Relaxed structures from a DFT study of an N vacancy near the interface of SiO2 on the polar faces of Al0.25Ga0.75N

They can include metastable forms and reference structures, such as a clean host or a free molecule. Learned potentials proposed many of the starting structures, and made any amorphous part.

A periodic cell (Al20Ga59H6N74O73Si33, charge +3), relaxed in r2SCAN:
265
Lattice="11.4786 0 0 -0.4415 11.4701 0 0.8757 -0.6175 24.9292" pbc="T T T"
N 8.483 7.183 0.501
N 2.294 8.838 0.479
N 4.618 11.071 0.601
N 9.399 4.162 0.703
N 3.293 5.721 0.738
N 0.157 6.449 0.725
N 5.41 7.943 0.707
N 6.233 4.901 0.768
N 1.875 0.416 0.9
N 10.371 1.137 0.945
N 7.22 1.909 0.889
N 1.033 3.399 0.866
N 10.745 9.562 0.86
N 7.776 10.335 0.858
N 4.129 2.7 0.981
Ga 10.284 7.712 1.232
Ga 4.091 9.311 1.218
Ga 6.784 0.087 1.35
Ga 3.743 0.85 1.307
Ga 11.152 4.702 1.341
Ga 8.024 5.412 1.252
Ga 1.918 7.031 1.274
Ga 7.213 8.523 1.301
Al 1.043 10.065 1.282
Ga 9.012 2.396 1.404
Ga 2.784 3.983 1.432
Al 5.015 6.182 1.387
Al 9.482 10.859 1.433
Al 0.589 1.662 1.464
Ga 5.909 3.178 1.507
N 10.279 7.723 3.231
N 1.107 9.98 3.212
N 6.781 0.089 3.332
N 3.738 0.857 3.319
N 0.632 1.65 3.339
N 11.179 4.692 3.302
N 8.039 5.455 3.259
N 5.012 6.223 3.305
N 1.981 7.011 3.28
N 7.167 8.489 3.264
N 4.117 9.234 3.258
N 9.455 10.797 3.319
N 8.98 2.409 3.364
N 5.916 3.212 3.433
N 2.816 4.005 3.382
Ga 1.951 0.323 3.851
Ga 10.329 1.126 3.921
Ga 4.129 2.667 3.934
Ga 1.042 3.441 3.942
Ga 9.397 4.218 3.91
Al 6.329 4.981 3.924
Al 3.27 5.752 3.919
Ga 0.172 6.484 3.865
Ga 8.517 7.228 3.888
Al 5.441 7.99 3.862
Al 2.387 8.758 3.875
Ga 10.791 9.503 3.856
Ga 7.679 10.268 3.898
Ga 4.585 11.021 3.915
Ga 7.218 1.883 3.955
N 1.951 0.327 5.816
N 6.342 4.969 5.843
N 5.448 8.023 5.796
N 2.421 8.727 5.82
N 10.802 9.514 5.825
N 10.333 1.113 5.878
N 7.207 1.848 5.912
N 4.129 2.667 5.904
N 1.021 3.444 5.896
N 9.455 4.223 5.874
N 3.251 5.756 5.858
N 0.202 6.449 5.867
N 8.525 7.255 5.862
N 7.658 10.301 5.877
N 4.624 11.006 5.985
Al 6.845 0.094 6.441
Ga 3.682 0.875 6.415
Ga 0.641 1.615 6.433
Ga 8.997 2.414 6.427
Al 11.196 4.693 6.427
Al 1.933 6.985 6.421
Ga 10.312 7.742 6.428
Al 4.149 9.209 6.415
Ga 1.087 10.021 6.447
Ga 9.457 10.774 6.439
Ga 5.914 3.185 6.488
Ga 2.796 3.958 6.465
Ga 8.102 5.472 6.507
Ga 5.044 6.252 6.495
Ga 7.198 8.52 6.518
N 11.199 4.644 8.329
N 6.842 0.099 8.396
N 3.703 0.885 8.435
N 0.714 1.555 8.39
N 8.987 2.394 8.362
N 1.945 6.966 8.361
N 10.284 7.763 8.383
N 4.203 9.203 8.387
N 1.135 10.075 8.433
N 9.476 10.763 8.4
N 5.88 3.207 8.479
N 2.838 3.902 8.472
N 8.061 5.454 8.482
N 5.102 6.265 8.535
N 7.149 8.518 8.527
Ga 4.605 11.042 8.535
Ga 10.356 1.123 8.878
Ga 0.101 6.449 8.891
Ga 7.237 1.902 9.014
Al 4.158 2.634 8.982
Ga 1.009 3.355 8.984
Ga 9.43 4.167 8.996
Ga 3.316 5.716 8.954
Ga 2.424 8.753 8.975
Ga 10.834 9.51 9.016
Al 2.005 0.344 9.068
Al 6.357 4.94 9.116
Ga 8.53 7.259 9.106
Ga 7.723 10.289 9.088
Al 5.453 8.027 9.218
N 10.376 1.199 10.763
N 11.589 6.449 10.815
N 4.093 2.7 10.865
N 9.466 4.11 10.932
N 2.418 8.586 10.945
N 2.045 0.343 10.999
N 7.301 1.937 10.981
N 0.998 3.266 11.034
N 3.236 5.743 11.043
N 10.941 9.514 10.992
N 6.372 4.88 11.075
Al 1.814 6.887 11.103
N 8.536 7.279 11.053
N 7.866 10.327 11.062
Ga 2.734 3.956 11.212
N 5.353 8.072 11.255
Ga 9.71 10.874 11.419
Al 9.105 2.387 11.49
Ga 11.205 4.679 11.52
Al 0.565 1.433 11.595
Ga 5.859 3.052 11.612
Ga 8.2 5.435 11.631
Ga 1.246 10.011 11.572
Ga 10.344 7.745 11.723
Ga 5.09 6.134 11.766
Ga 7.265 8.559 11.817
Ga 7.417 0.325 11.911
Ga 3.362 1.429 12.123
Al 3.787 8.664 12.218
O 11.31 0.364 12.97
O 9.038 1.66 13.109
O 5.122 1.925 13.073
O 2.498 9.796 13.131
H 2.328 1.84 13.231
O 11.493 5.186 13.234
H 10.564 7.887 13.235
O 8.786 5.362 13.318
O 6.265 11.101 13.355
O 5.068 5.891 13.575
O 7.357 8.737 13.633
Si 10.076 0.763 14.025
Si 10.162 5.278 14.143
O 3.657 7.927 14.1
Si 7.273 10.199 14.303
O 8.789 10.874 14.33
O 6.464 3.459 14.64
Si 5.226 2.389 14.671
Si 2.917 9.364 14.682
Si 4.226 6.43 14.827
O 4.051 10.428 14.938
O 3.767 3.026 14.981
O 10.116 3.903 14.986
O 2.916 5.484 15.078
O 10.22 6.519 15.192
O 10.765 1.46 15.292
O 1.159 3.372 15.517
O 5.559 1.18 15.682
Si 2.658 3.976 15.709
O 6.542 10.339 15.739
O 7.801 5.665 15.781
Si 11.087 2.969 15.853
O 1.915 9.117 15.87
Si 7.155 4.167 15.953
Si 5.108 11.056 15.996
O 5.014 6.726 16.226
Si 9.003 6.712 16.234
O 8.686 8.312 16.393
O 8.124 3.077 16.632
O 11.007 9.602 16.61
O 5.883 4.39 16.94
Si 0.985 9.246 17.238
O 2.926 3.999 17.265
Si 9.526 9.413 17.268
O 10.614 3.068 17.405
O 4.524 10.652 17.421
O 8.713 10.8 17.472
Si 5.579 5.857 17.564
O 9.476 6.237 17.701
Si 9.064 2.998 17.964
O 1.031 7.821 18.006
O 1.509 10.436 18.22
O 6.925 6.318 18.378
O 4.385 5.716 18.625
O 8.829 1.612 18.729
Si 3.156 4.651 18.716
Si 8.502 0.041 18.807
O 9.855 8.919 18.778
O 6.937 -0.225 18.907
Si 8.428 5.814 18.866
O 8.592 4.197 18.957
Si 4.922 10.98 18.967
O 1.849 5.498 19.121
O 4.638 0.911 19.297
Si 1.375 7.016 19.397
Si 1.729 -0.397 19.729
O 3.501 3.409 19.663
O 4.502 9.68 19.85
O 2.144 1.165 19.862
Si 3.607 1.864 20.108
O 2.594 7.812 20.09
Si 9.948 9.849 20.121
O 8.687 10.843 20.143
O 11.229 10.826 20.119
O 8.871 6.501 20.248
O 11.55 6.863 20.348
Si 3.287 9.106 20.768
O 2.192 10.299 20.819
Si 10.13 7.132 21.061
O 9.972 8.735 21.273
O 4.214 1.957 21.602
O 5.782 -0.191 22.053
O 3.651 8.695 22.297
Si 5.205 1.196 22.615
O 10.051 6.465 22.559
O 5.355 4.224 23.228
O 6.138 8.662 23.181
O 11.467 4.294 23.296
O 1.556 7.313 23.262
O 10.191 1.921 23.404
O 6.404 1.959 23.408
O 8.771 4.117 23.409
O 2.749 4.695 23.366
O 7.372 6.266 23.417
O 1.554 0.885 23.523
Ga 6.006 10.409 23.491
O 8.194 -0.543 23.579
O 4.652 6.633 23.567
O 8.72 8.341 23.587
Si 2.695 8.379 23.585
O 10.333 10.355 23.634
Ga 7.009 3.734 23.734
Ga 1.19 5.574 23.686
Si 8.93 6.752 23.689
O 1.976 9.853 23.722
O 4.143 0.61 23.776
Si 10.202 3.47 23.807
Ga 11.282 0.599 23.881
Si 4.199 5.088 23.856
Si 6.129 7.256 23.851
Si 8.855 9.87 24.005
Si 2.71 -0.063 24.061
H 8.057 1.263 24.791
H 1.942 2.769 24.769
H 11.568 9.036 24.766
H 5.113 2.125 24.895

A periodic cell (Al20Ga59H6N74O73Si33, charge +4, net moment 1 μB), relaxed in r2SCAN:
265
Lattice="11.4786 0 0 -0.4415 11.4701 0 0.8757 -0.6175 24.9292" pbc="T T T"
N 8.502 7.21 0.522
N 2.295 8.843 0.46
N 4.611 11.088 0.595
N 9.414 4.185 0.716
N 0.174 6.45 0.725
N 5.41 7.965 0.705
N 6.274 4.984 0.811
N 3.314 5.726 0.758
N 1.861 0.413 0.895
N 10.36 1.143 0.945
N 7.22 1.94 0.864
N 4.138 2.711 0.928
N 1.042 3.4 0.874
N 10.739 9.572 0.871
N 7.766 10.356 0.856
Ga 4.083 9.333 1.234
Ga 3.731 0.865 1.311
Ga 8.08 5.449 1.325
Ga 1.925 7.04 1.288
Ga 10.31 7.723 1.255
Ga 7.22 8.55 1.326
Al 1.039 10.065 1.302
Ga 6.781 0.118 1.356
Ga 9.015 2.413 1.419
Ga 2.79 3.979 1.45
Ga 11.172 4.709 1.367
Al 5.015 6.227 1.44
Al 9.475 10.869 1.45
Al 0.58 1.666 1.474
Ga 5.912 3.214 1.469
N 10.289 7.733 3.241
N 1.112 9.989 3.219
N 6.78 0.111 3.324
N 3.738 0.875 3.305
N 0.632 1.659 3.343
N 11.189 4.702 3.315
N 8.054 5.474 3.291
N 5.016 6.245 3.329
N 1.99 7.022 3.282
N 7.17 8.505 3.275
N 4.12 9.249 3.255
N 9.454 10.809 3.328
N 8.983 2.425 3.368
N 5.918 3.236 3.398
N 2.825 4.013 3.384
Ga 1.954 0.336 3.865
Ga 10.329 1.137 3.938
Ga 4.141 2.68 3.943
Ga 9.411 4.226 3.94
Al 6.334 4.994 3.943
Al 3.273 5.762 3.94
Ga 0.18 6.495 3.888
Ga 8.527 7.252 3.918
Al 5.446 8.013 3.89
Al 2.392 8.769 3.89
Ga 10.793 9.517 3.875
Ga 7.677 10.291 3.917
Ga 4.585 11.042 3.926
Ga 7.215 1.905 3.959
Ga 1.049 3.446 3.958
N 1.957 0.34 5.821
N 5.451 8.039 5.811
N 2.426 8.738 5.826
N 10.805 9.527 5.834
N 10.335 1.126 5.887
N 7.207 1.863 5.911
N 4.136 2.677 5.903
N 1.026 3.455 5.903
N 9.461 4.234 5.89
N 6.346 4.978 5.852
N 3.255 5.765 5.865
N 0.207 6.46 5.876
N 8.529 7.271 5.878
N 7.657 10.317 5.885
N 4.626 11.021 5.973
Ga 3.688 0.886 6.431
Ga 0.645 1.626 6.449
Ga 8.997 2.423 6.446
Al 11.203 4.703 6.446
Al 1.938 6.995 6.437
Ga 10.318 7.755 6.448
Al 4.152 9.227 6.431
Al 6.843 0.109 6.455
Ga 5.917 3.196 6.507
Ga 2.801 3.967 6.482
Ga 8.106 5.484 6.525
Ga 5.047 6.263 6.512
Ga 7.201 8.538 6.54
Ga 1.091 10.034 6.461
Ga 9.458 10.787 6.458
N 11.202 4.653 8.343
N 6.841 0.11 8.405
N 3.706 0.896 8.445
N 0.717 1.566 8.399
N 8.986 2.402 8.376
N 1.949 6.974 8.366
N 10.289 7.772 8.394
N 4.206 9.219 8.396
N 1.138 10.085 8.439
N 9.478 10.775 8.412
N 5.882 3.216 8.489
N 2.841 3.912 8.477
N 8.064 5.464 8.492
N 5.104 6.276 8.541
N 7.153 8.533 8.539
Ga 4.607 11.055 8.572
Ga 10.36 1.135 8.895
Ga 0.107 6.459 8.908
Ga 7.237 1.91 9.035
Al 4.158 2.647 8.998
Ga 1.013 3.364 9.003
Ga 9.432 4.176 9.012
Ga 3.317 5.725 8.97
Ga 2.426 8.76 8.984
Ga 10.837 9.52 9.029
Al 2.005 0.353 9.081
Al 6.359 4.949 9.127
Ga 8.534 7.271 9.119
Ga 7.726 10.304 9.113
Al 5.456 8.038 9.229
N 10.385 1.211 10.777
N 11.592 6.458 10.829
N 4.091 2.713 10.878
N 9.466 4.117 10.948
N 2.424 8.592 10.944
N 2.046 0.347 11.009
N 7.298 1.944 10.996
N 1 3.277 11.047
N 10.945 9.519 10.999
N 6.372 4.885 11.08
N 3.237 5.752 11.052
Al 1.815 6.896 11.123
N 8.539 7.288 11.06
N 7.873 10.343 11.083
Ga 2.734 3.966 11.238
N 5.357 8.079 11.255
Ga 9.717 10.882 11.431
Al 9.103 2.392 11.497
Ga 11.205 4.689 11.533
Al 0.572 1.441 11.619
Ga 5.858 3.057 11.624
Ga 8.196 5.445 11.64
Ga 1.248 10.013 11.577
Ga 10.344 7.753 11.737
Ga 5.095 6.142 11.771
Ga 7.267 8.569 11.824
Ga 7.441 0.347 11.963
Ga 3.362 1.432 12.131
Al 3.794 8.672 12.216
O 11.289 0.352 12.982
O 8.996 1.606 13.101
O 5.105 1.908 13.082
O 2.488 9.79 13.127
H 2.297 1.866 13.209
O 11.482 5.2 13.247
H 10.558 7.897 13.25
O 8.77 5.378 13.329
O 6.244 11.073 13.363
O 5.077 5.885 13.576
O 7.341 8.713 13.642
Si 10.051 0.734 14.038
O 3.654 7.92 14.091
Si 10.146 5.279 14.151
Si 7.249 10.171 14.316
O 8.765 10.849 14.354
O 6.442 3.439 14.65
Si 5.205 2.369 14.681
Si 2.894 9.344 14.674
Si 4.22 6.419 14.819
O 3.748 3.006 14.994
O 10.091 3.885 14.964
O 2.905 5.472 15.043
O 4.01 10.42 14.95
O 10.203 6.502 15.219
O 10.732 1.448 15.297
O 1.137 3.358 15.492
O 5.541 1.161 15.694
Si 2.631 3.972 15.687
O 6.509 10.306 15.749
Si 11.066 2.962 15.841
O 7.779 5.642 15.797
O 1.872 9.07 15.839
Si 7.133 4.144 15.964
Si 5.081 11.034 15.996
O 4.996 6.706 16.228
Si 8.975 6.693 16.247
O 8.635 8.289 16.394
O 8.107 3.056 16.637
O 10.96 9.56 16.599
O 5.863 4.369 16.955
O 2.873 4.031 17.248
Si 0.943 9.194 17.203
Si 9.48 9.387 17.262
O 10.602 3.076 17.394
O 4.494 10.622 17.422
O 8.681 10.783 17.468
Si 5.562 5.842 17.567
O 9.451 6.236 17.721
Si 9.057 2.99 17.961
O 1 7.775 17.982
O 1.476 10.375 18.188
O 6.902 6.299 18.398
O 4.362 5.713 18.627
O 8.839 1.601 18.728
Si 3.126 4.661 18.699
Si 8.479 0.039 18.796
O 9.8 8.89 18.775
O 6.906 -0.193 18.897
Si 8.407 5.795 18.879
O 8.577 4.18 18.962
Si 4.899 10.98 18.952
O 1.831 5.497 19.156
O 4.597 0.907 19.279
Si 1.35 7.017 19.39
O 3.465 3.398 19.628
Si 1.676 -0.428 19.669
O 2.047 1.15 19.705
O 4.496 9.703 19.882
Si 3.493 1.839 20.003
O 2.557 7.842 20.08
Si 9.895 9.827 20.107
O 8.643 10.831 20.138
O 11.193 10.782 20.099
O 8.853 6.458 20.281
O 11.529 6.882 20.348
Si 3.252 9.129 20.759
O 2.176 10.344 20.791
Si 10.111 7.132 21.058
O 9.909 8.727 21.275
O 3.958 1.853 21.558
O 5.827 -0.169 22.042
O 3.613 8.729 22.305
Si 4.999 1.12 22.502
O 10.087 6.501 22.582
O 6.231 1.998 23.163
O 1.579 7.267 23.24
O 6.089 8.656 23.162
O 5.402 4.055 23.35
O 11.534 4.25 23.296
O 10.152 1.931 23.436
O 8.872 4.2 23.373
O 2.794 4.628 23.383
O 7.394 6.237 23.447
O 1.515 0.887 23.528
O 4.749 6.511 23.504
Ga 5.973 10.403 23.526
O 8.158 -0.54 23.575
O 8.646 8.338 23.599
Si 2.65 8.389 23.58
O 10.3 10.352 23.616
O 4.09 0.509 23.73
Ga 1.235 5.54 23.694
Si 8.987 6.776 23.72
O 1.875 9.829 23.72
Si 10.25 3.477 23.827
Ga 7.14 4.229 23.798
Ga 11.244 0.596 23.886
Si 4.227 5.02 23.901
Si 6.131 7.272 23.867
Si 8.827 9.878 24.006
Si 2.636 -0.096 24.067
H 8.112 1.29 24.768
H 5.085 2.144 24.842
H 1.943 2.773 24.777
H 11.562 9.048 24.779

A periodic cell (Al20Ga59H6N74O73Si33, net moment 1 μB), relaxed in r2SCAN:
265
Lattice="11.4786 0 0 -0.4415 11.4701 0 0.8757 -0.6175 24.9292" pbc="T T T"
N 2.277 8.821 0.428
N 8.47 7.162 0.494
N 4.595 11.041 0.574
N 9.375 4.138 0.672
N 6.218 4.873 0.734
N 3.272 5.698 0.706
N 0.134 6.428 0.685
N 5.401 7.908 0.673
N 1.851 0.395 0.849
N 1.008 3.374 0.835
N 10.73 9.544 0.828
N 7.754 10.302 0.827
N 10.346 1.117 0.921
N 7.196 1.883 0.855
N 4.106 2.677 0.943
Ga 8.004 5.386 1.246
Ga 1.895 7.011 1.247
Ga 10.268 7.692 1.221
Ga 4.069 9.275 1.2
Ga 6.763 0.065 1.337
Ga 3.715 0.828 1.295
Ga 11.128 4.68 1.321
Ga 7.191 8.495 1.3
Al 1.027 10.045 1.265
Al 0.567 1.637 1.446
Ga 8.982 2.374 1.393
Ga 2.759 3.956 1.414
Al 4.995 6.151 1.366
Al 9.457 10.835 1.416
Ga 5.883 3.15 1.489
N 8 5.424 3.234
N 1.943 6.988 3.24
N 10.242 7.697 3.198
N 7.125 8.462 3.246
N 4.075 9.201 3.206
N 1.071 9.961 3.185
N 6.739 0.069 3.287
N 3.694 0.833 3.271
N 0.596 1.625 3.311
N 8.936 2.385 3.337
N 2.778 3.974 3.348
N 11.138 4.667 3.269
N 4.976 6.193 3.269
N 9.41 10.774 3.29
N 5.875 3.183 3.401
Ga 10.746 9.48 3.84
Ga 1.919 0.307 3.863
Ga 10.288 1.105 3.908
Ga 4.09 2.631 3.939
Ga 1.003 3.418 3.935
Ga 9.36 4.188 3.913
Al 6.285 4.948 3.918
Al 3.231 5.721 3.899
Ga 0.133 6.457 3.856
Ga 8.479 7.197 3.875
Al 5.39 7.963 3.855
Al 2.351 8.734 3.863
Ga 7.625 10.253 3.896
Ga 4.539 10.997 3.901
Ga 7.173 1.853 3.961
N 1.903 0.316 5.812
N 10.273 1.095 5.841
N 6.284 4.935 5.817
N 3.196 5.721 5.805
N 0.15 6.423 5.83
N 8.477 7.215 5.827
N 5.373 7.996 5.769
N 2.368 8.707 5.792
N 10.727 9.486 5.788
N 7.146 1.813 5.899
N 4.08 2.62 5.881
N 0.965 3.427 5.867
N 9.404 4.19 5.862
N 7.575 10.285 5.852
N 4.557 10.979 5.87
Ga 0.572 1.606 6.438
Ga 8.933 2.377 6.449
Al 11.145 4.671 6.442
Al 1.89 6.949 6.404
Ga 10.259 7.707 6.423
Al 4.102 9.227 6.435
Ga 1.013 9.998 6.418
Ga 9.381 10.762 6.411
Al 6.72 0.061 6.469
Ga 3.668 0.816 6.472
Ga 5.853 3.153 6.516
Ga 2.753 3.924 6.47
Ga 8.037 5.434 6.508
Ga 4.973 6.213 6.498
Ga 7.137 8.481 6.478
N 11.141 4.641 8.327
N 1.891 6.922 8.307
N 9.37 10.754 8.343
N 6.699 0.075 8.368
N 3.64 0.842 8.438
N 0.599 1.564 8.373
N 8.919 2.363 8.37
N 2.789 3.87 8.416
N 10.22 7.722 8.366
N 7.089 8.454 8.441
N 4.134 9.204 8.361
N 1.007 10.05 8.382
N 5.818 3.179 8.482
N 7.986 5.41 8.462
N 5.02 6.206 8.491
Ga 10.261 1.084 8.935
Ga 0.076 6.438 8.925
Ga 2.333 8.721 8.882
Al 1.899 0.343 8.973
Al 4.078 2.614 9.026
Ga 0.993 3.367 9.024
Ga 9.371 4.143 9.016
Ga 3.237 5.651 9.041
Ga 10.685 9.497 8.982
Ga 7.594 10.263 8.993
Ga 4.523 11.007 9.011
Ga 7.164 1.849 9.056
Ga 8.461 7.206 9.087
Al 5.383 7.968 9.13
Al 6.279 4.913 9.151
N 10.242 1.107 10.838
N 11.585 6.476 10.846
N 2.296 8.682 10.832
N 1.857 0.334 10.866
N 4.054 2.619 10.879
N 9.393 4.094 10.934
N 7.625 10.276 10.894
N 7.224 1.837 10.998
N 0.957 3.287 10.969
N 3.162 5.704 11.029
N 8.475 7.212 11.031
N 10.696 9.52 10.971
O 4.488 10.895 11.02
N 6.282 4.903 11.118
N 5.305 8.035 11.091
Al 1.825 6.935 11.205
Ga 1.012 10.019 11.281
Al 0.494 1.512 11.493
Al 8.985 2.357 11.536
Ga 11.168 4.655 11.517
Ga 9.371 10.819 11.467
Ga 5.81 3.043 11.613
Ga 7.161 8.522 11.636
Ga 2.715 3.856 11.675
Ga 8.128 5.39 11.696
Ga 10.261 7.707 11.712
Al 3.915 9.23 11.679
Ga 3.578 0.937 11.78
Ga 4.94 6.195 11.816
Ga 6.872 0.121 11.872
O 11.686 0.946 13.115
O 5.487 2.096 13.188
O 9.28 2.161 13.238
H 2.718 3.845 13.198
O 11.42 5.175 13.237
H 10.467 7.882 13.221
O 2.998 9.317 13.201
O 8.741 5.345 13.401
O 7.349 8.978 13.413
O 9.017 11.082 13.624
O 4.947 6.196 13.65
Si 7.38 10.533 13.823
Si 10.291 1.106 13.913
Si 10.138 5.28 14.202
Si 5.363 2.504 14.743
Si 3.175 9.332 14.827
O 6.491 3.663 14.934
O 4.225 10.546 14.996
O 3.842 2.935 15.063
Si 4.316 6.419 15.121
O 10.237 4.018 15.208
O 10.208 6.573 15.217
O 3.028 5.413 15.304
O 3.771 7.925 15.273
O 6.847 10.772 15.326
O 10.698 1.482 15.433
O 1.257 3.304 15.648
O 5.724 1.319 15.781
Si 2.767 3.887 15.804
O 1.861 9.546 15.771
Si 5.817 -0.278 15.911
Si 11.175 2.968 15.966
O 7.95 5.567 16.068
Si 7.308 4.073 16.258
O 5.325 6.32 16.413
Si 9.104 6.69 16.379
O 8.694 8.27 16.553
O 10.928 9.725 16.691
O 8.334 2.936 16.777
Si 0.992 9.428 17.147
O 3.115 3.85 17.366
Si 9.488 9.418 17.393
O 5.111 10.661 17.399
O 6.215 4.151 17.462
O 10.81 3.034 17.556
O 8.552 10.723 17.675
Si 5.782 5.664 17.838
O 9.658 6.264 17.843
O 1.084 7.978 17.922
Si 9.274 2.932 18.11
O 1.502 10.567 18.211
O 7.089 6.266 18.639
Si 3.217 4.646 18.751
O 4.516 5.621 18.831
O 9.097 1.567 18.939
O 1.921 5.596 18.921
O 9.901 8.917 18.882
Si 5.475 -0.378 18.96
Si 8.541 0.062 19.038
Si 8.62 5.777 18.997
O 4.517 0.926 19.111
O 8.815 4.163 19.074
O 6.968 0.093 19.308
Si 1.461 7.108 19.263
Si 1.739 -0.353 19.737
O 3.393 3.454 19.812
O 4.545 9.779 19.8
O 2.122 1.202 19.947
O 2.706 7.863 19.962
Si 3.601 1.88 20.072
Si 10.022 9.834 20.219
O 11.247 10.875 20.164
O 11.71 6.898 20.325
O 8.714 10.76 20.328
O 9.06 6.459 20.385
Si 3.346 9.148 20.704
O 2.216 10.302 20.789
Si 10.329 7.129 21.128
O 10.174 8.723 21.363
O 4.348 1.906 21.501
O 5.765 -0.268 22.084
O 3.665 8.674 22.235
Si 5.238 1.153 22.594
O 10.207 6.477 22.648
O 6.157 8.618 23.148
O 5.34 4.162 23.223
O 1.569 7.293 23.208
O 11.489 4.226 23.277
O 2.742 4.691 23.325
O 6.443 1.918 23.372
O 10.164 1.892 23.372
O 8.776 4.099 23.36
O 7.413 6.241 23.383
O 1.527 0.865 23.48
O 4.683 6.587 23.518
O 8.735 8.316 23.54
Si 2.698 8.373 23.525
Ga 5.998 10.353 23.517
O 8.184 -0.577 23.553
O 1.989 9.85 23.646
O 10.32 10.339 23.619
O 4.108 0.65 23.726
Ga 7.014 3.703 23.715
Ga 1.172 5.558 23.657
Si 8.971 6.734 23.68
Si 10.195 3.439 23.782
Si 4.193 5.058 23.83
Si 6.152 7.213 23.821
Ga 11.262 0.582 23.869
Si 2.697 -0.068 24.017
Si 8.845 9.842 23.985
H 1.912 2.745 24.738
H 11.551 9.017 24.736
H 8.032 1.239 24.758
H 5.075 2.106 24.859
